Computed values

The (10-10) surface of In5AlAs6 (P31m) (19.1 Å film) was studied in PET-OMat-S (machine-learned potential), where its γ_surf equals 0.41 J/m^2.
Within r2SCAN, the (001) surface of Sr3AgIn (Cmcm) (11.3 Å film) is found to have a γ_surf of 0.52 J/m^2.